Simulation summary

Crystal	System	Theory	Remark	ΔG° at 25 °C [kJ mol⁻¹]
aqueous conversion of [Ge(C3H2O4)(H2O)] (trigonal pyramidal, singlet, ligand bound by 2 carboxyl O) to [Ge(C3H3O4)(OH)(H2O)] (trigonal pyramidal, singlet, ligand bound by 1 carboxyl O, protonated at carboxyl O)	balanced by liquid water; ligand, in any protonation state: malonate	r2SCAN-D4/SMD//B3LYP-D4 with no outer waters	not checked against measurements	9.3
aqueous conversion of [WCl2(OH)3(H2O)]⁻ (octahedral, triplet) to [WCl2(OH)3]⁻ (trigonal bipyramidal, triplet)	mass-balanced with liquid-phase water	LC-ωPBE-D3(BJ)/SMD//B3LYP-D4 with no outer waters	not checked against measurements	-1.9
the aqueous conversion of [La(SO4)(OH)(H2O)6] (distorted dodecahedral, singlet, ligand bound by 1 sulfuryl O) to [La(SO4)(OH)(H2O)3] (octahedral, singlet, ligand bound by 2 sulfuryl O)	balanced by liquid water; ligand, in any protonation state: sulfate	r2SCAN-D4/SMD//B3LYP-D4 with no outer waters	not checked against measurements	5.4
the aqueous conversion of [WO(C2O4)(OH)(H2O)2] (distorted octahedral, doublet, ligand bound by 2 carboxyl O) to [WO(C2O4)(OH)(H2O)] (trigonal bipyramidal, doublet, ligand bound by 2 carboxyl O)	balanced by liquid water; ligand, in any protonation state: oxalate	PBE0-D3(BJ)/SMD//B3LYP-D4 with no outer waters	not checked against measurements	10.1
the aqueous conversion of [Co(C4H3O6)(H2O)3] (octahedral, singlet, ligand bound by 1 alcohol O and 2 carboxyl O, protonated at alcohol O) to [Co(C4H3O6)(H2O)3] (octahedral, quintet, ligand bound by 1 alcohol OH and 2 carboxyl O, protonated at coordinated alcohol O)	ligand, in any protonation state: L-tartrate	ωB97M-V/SMD//B3LYP-D4 with no outer waters	not checked against measurements	48.4
aqueous conversion of [Hg(C5H7O2)(H2O)3]⁺ (roughly seesaw, singlet, ligand bound by 1 C) to [Hg(C5H7O2)(H2O)2]⁺ (T-shaped, singlet, ligand bound by 1 C)	balanced by liquid water; ligand, in any protonation state: acetylacetonate	LC-ωPBE-D3(BJ)/SMD//B3LYP-D4 with no outer waters	not checked against measurements	-0.7
aqueous conversion of [Cu(C3H5O3)(H2O)2] (distorted T-shaped, singlet, ligand bound by 1 carboxyl O, protonated at alcohol O) to [Cu(C3H5O3)(H2O)] (T-shaped, singlet, ligand bound by 1 alcohol OH and 1 carboxyl O, protonated at coordinated alcohol O)	balanced by liquid water; ligand, in any protonation state: L-lactate	r2SCAN-D4/SMD//B3LYP-D4 with no outer waters	not checked against measurements	2.7
the aqueous conversion of [Ce(C6H4O2)2(H2O)4]⁻ (distorted dodecahedral, doublet, ligand bound by 4 phenolic O) to [Ce(C6H4O2)2(H2O)3]⁻ (capped trigonal prismatic, doublet, ligand bound by 4 phenolic O)	balanced by liquid water; ligand, in any protonation state: catecholate	PBE0-D3(BJ)/SMD//B3LYP-D4 with no outer waters	not checked against measurements	-10.6
aqueous conversion of [Mn(H3SiO4)2(H2O)4] (octahedral, sextet, ligand bound by 2 O, protonated at O ×6) to [Mn(H3SiO4)2(H2O)3] (trigonal bipyramidal, sextet, ligand bound by 2 O, protonated at O ×6)	balanced by liquid water; ligand, in any protonation state: silicate	ωB97M-V/SMD//B3LYP-D4 with no outer waters	not checked against measurements	1.2
aqueous conversion of [Co(H3SiO4)(OH)(H2O)4]⁺ (octahedral, singlet, ligand bound by 1 O, protonated at O ×3) to [Co(H3SiO4)(OH)(H2O)4]⁺ (octahedral, quintet, ligand bound by 1 O, protonated at O ×3)	ligand, in any protonation state: silicate	LC-ωPBE-D3(BJ)/SMD//B3LYP-D4 with no outer waters	not checked against measurements	4.5
aqueous conversion of [Fe(C2HO4)(H2O)4]⁺ (octahedral, quintet, ligand bound by 2 carboxyl O, protonated at carboxyl O) to [Fe(C2HO4)(H2O)5]⁺ (octahedral, quintet, ligand bound by 1 carboxyl O, protonated at carboxyl O)	balanced by liquid water; ligand, in any protonation state: oxalate	LC-ωPBE-D3(BJ)/SMD//B3LYP-D4 with no outer waters	not checked against measurements	18.6
aqueous conversion of [TiO(C2H3O2)2(OH)2]²⁻ (distorted octahedral, singlet, ligand bound by 3 carboxyl O) to [TiO(C2H3O2)2(OH)2(H2O)]²⁻ (octahedral, singlet, ligand bound by 2 carboxyl O)	balanced by liquid water; ligand, in any protonation state: acetate	LC-ωPBE-D3(BJ)/SMD//B3LYP-D4 with no outer waters	not checked against measurements	6.0
the aqueous conversion of [Sr(NH2OH)(OH)(H2O)6]⁺ (dodecahedral, singlet, ligand bound by 1 amine N, protonated at O on N) to [Sr(NH2O)(H2O)6]⁺ (capped octahedral, singlet, ligand bound by 1 O on N)	balanced by liquid water; ligand, in any protonation state: hydroxylamine	ωB97M-V/SMD//B3LYP-D4 with no outer waters	not checked against measurements	22.7
aqueous conversion of [WOCl(OH)3(H2O)]⁻ (distorted octahedral, doublet) to [WOCl(OH)3]⁻ (trigonal bipyramidal, doublet)	mass-balanced with liquid-phase water	LC-ωPBE-D3(BJ)/SMD//B3LYP-D4 with no outer waters	not checked against measurements	-10.6
aqueous conversion of [Ti(C2H8O7P2)(OH)2(H2O)2]²⁺ (octahedral, singlet, ligand bound by 2 phosphoryl O, protonated at alcohol O and phosphoryl O ×4) to [Ti(C2H8O7P2)(OH)2(H2O)3]²⁺ (octahedral, singlet, ligand bound by 1 phosphoryl O, protonated at alcohol O and phosphoryl O ×4)	balanced by liquid water; ligand, in any protonation state: 1-hydroxyethane-1,1-diphosphonate	PBE0-D3(BJ)/SMD//B3LYP-D4 with no outer waters	not checked against measurements	10.6
aqueous conversion of [Sn(C2H3O2)(OH)4(H2O)]⁻ (octahedral, singlet, ligand bound by 1 carboxyl O) to [Sn(C2H3O2)(OH)4]⁻ (octahedral, singlet, ligand bound by 2 carboxyl O)	balanced by liquid water; ligand, in any protonation state: acetate	LC-ωPBE-D3(BJ)/SMD//B3LYP-D4 with no outer waters	not checked against measurements	-12.1
the aqueous conversion of [ScF3(OH)(H2O)2]⁻ (distorted octahedral, singlet) to [ScF3(OH)(H2O)]⁻ (trigonal bipyramidal, singlet)	balanced by liquid water	PBE0-D3(BJ)/SMD//B3LYP-D4 with no outer waters	not checked against measurements	0.0
aqueous conversion of [Pb(SO4)2(H2O)3]²⁻ (roughly square pyramidal, singlet, ligand bound by 2 sulfuryl O) to [Pb(SO4)2(H2O)2]²⁻ (seesaw, singlet, ligand bound by 2 sulfuryl O)	balanced by liquid water; ligand, in any protonation state: sulfate	r2SCAN-D4/SMD//B3LYP-D4 with no outer waters	not checked against measurements	-13.0
aqueous conversion of [Ni(C5H7O2)2(H2O)2] (octahedral, triplet, ligand bound by 4 carbonyl O) to [Ni(C5H7O2)2(H2O)] (square pyramidal, triplet, ligand bound by 4 carbonyl O)	balanced by liquid water; ligand, in any protonation state: acetylacetonate	PBE0-D3(BJ)/SMD//B3LYP-D4 with no outer waters	not checked against measurements	9.3
aqueous conversion of [Co(C2H7O7P2)(H2O)4]²⁺ (octahedral, singlet, ligand bound by 2 phosphoryl O, protonated at alcohol O and phosphoryl O ×3) to [Co(C2H7O7P2)(H2O)5]²⁺ (octahedral, singlet, ligand bound by 1 phosphoryl O, protonated at alcohol O and phosphoryl O ×3)	balanced by liquid water; ligand, in any protonation state: 1-hydroxyethane-1,1-diphosphonate	r2SCAN-D4/SMD//B3LYP-D4 with no outer waters	not checked against measurements	8.0
aqueous conversion of [Zr(P2O7)(H2O)6] (square antiprismatic, singlet, ligand bound by 2 phosphoryl O) to [Zr(HP2O7)(OH)(H2O)3] (pentagonal bipyramidal, singlet, ligand bound by 3 phosphoryl O, protonated at phosphoryl O)	balanced by liquid water; ligand, in any protonation state: pyrophosphate	LC-ωPBE-D3(BJ)/SMD//B3LYP-D4 with no outer waters	not checked against measurements	-24.0
aqueous conversion of [Ga(NO3)3(H2O)3] (octahedral, singlet, ligand bound by 3 O) to [Ga(NO3)3(H2O)2] (octahedral, singlet, ligand bound by 4 O)	balanced by liquid water; ligand, in any protonation state: nitrate	r2SCAN-D4/SMD//B3LYP-D4 with no outer waters	not checked against measurements	8.7
the aqueous conversion of [Ce(P2O7)(H2O)6]⁻ (square antiprismatic, doublet, ligand bound by 2 phosphoryl O) to [Ce(P2O7)(H2O)5]⁻ (capped octahedral, doublet, ligand bound by 2 phosphoryl O)	balanced by liquid water; ligand, in any protonation state: pyrophosphate	ωB97M-V/SMD//B3LYP-D4 with no outer waters	not checked against measurements	2.8
the aqueous conversion of [InBr2(H2O)4]⁺ (octahedral, singlet) to [InBr2(H2O)3]⁺ (trigonal bipyramidal, singlet)	balanced by liquid water	LC-ωPBE-D3(BJ)/SMD//B3LYP-D4 with no outer waters	not checked against measurements	14.2
aqueous conversion of [Ni(NH3)4(H2O)2]³⁺ (octahedral, doublet) to [Ni(NH3)4(H2O)2]³⁺ (octahedral, quartet)	-	r2SCAN-D4/SMD//B3LYP-D4 with no outer waters	not checked against measurements	123.2
aqueous conversion of [WCl(OH)4(H2O)]⁻ (octahedral, triplet) to [WOCl(OH)2(H2O)]⁻ (trigonal bipyramidal, singlet)	mass-balanced with liquid-phase water	PBE0-D3(BJ)/SMD//B3LYP-D4 with no outer waters	not checked against measurements	44.9
aqueous conversion of [TaO(C6H5O7)(OH)2]²⁻ (distorted octahedral, singlet, ligand bound by 1 alcohol O and 2 carboxyl O, protonated at carboxyl O) to [Ta(C6H4O7)(OH)3(H2O)]²⁻ (pentagonal bipyramidal, singlet, ligand bound by 1 alcohol O and 2 carboxyl O)	balanced by liquid water; ligand, in any protonation state: citrate	r2SCAN-D4/SMD//B3LYP-D4 with no outer waters	not checked against measurements	22.8
aqueous conversion of [Mo(C4H3O6)(OH)(H2O)2] (octahedral, triplet, ligand bound by 1 alcohol O and 2 carboxyl O, protonated at alcohol O) to [MoO(C4H4O6)(H2O)3] (octahedral, singlet, ligand bound by 1 alcohol O and 1 carboxyl O, protonated at alcohol O and carboxyl O)	balanced by liquid water; ligand, in any protonation state: L-tartrate	ωB97M-V/SMD//B3LYP-D4 with no outer waters	not checked against measurements	17.4
aqueous conversion of [Ce(CH3O3S)(H2O)8]²⁺ (tricapped trigonal prismatic, doublet, ligand bound by 1 sulfuryl O) to [Ce(CH3O3S)(H2O)7]²⁺ (tricapped trigonal prismatic, doublet, ligand bound by 2 sulfuryl O)	balanced by liquid water; ligand, in any protonation state: methanesulfonate	PBE0-D3(BJ)/SMD//B3LYP-D4 with no outer waters	not checked against measurements	-2.1
aqueous conversion of [Co(C2O4)2(H2O)2]⁻ (octahedral, singlet, ligand bound by 4 carboxyl O) to [Co(C2O4)2(H2O)2]⁻ (octahedral, quintet, ligand bound by 4 carboxyl O)	ligand, in any protonation state: oxalate	r2SCAN-D4/SMD//B3LYP-D4 with no outer waters	not checked against measurements	52.2
aqueous conversion of [Ce(C6H6O7)(H2O)5]²⁺ (square antiprismatic, singlet, ligand bound by 1 alcohol O and 2 carboxyl O, protonated at carboxyl O ×2) to [Ce(C6H6O7)(H2O)6]²⁺ (tricapped trigonal prismatic, singlet, ligand bound by 1 alcohol O and 2 carboxyl O, protonated at carboxyl O ×2)	balanced by liquid water; ligand, in any protonation state: citrate	r2SCAN-D4/SMD//B3LYP-D4 with no outer waters	not checked against measurements	16.8
aqueous conversion of [La(H2PO4)2(H2O)7]⁺ (tricapped trigonal prismatic, singlet, ligand bound by 2 phosphoryl O, protonated at phosphoryl O ×4) to [La(H2PO4)2(H2O)6]⁺ (square antiprismatic, singlet, ligand bound by 2 phosphoryl O, protonated at phosphoryl O ×4)	balanced by liquid water; ligand, in any protonation state: phosphate	PBE0-D3(BJ)/SMD//B3LYP-D4 with no outer waters	not checked against measurements	-11.0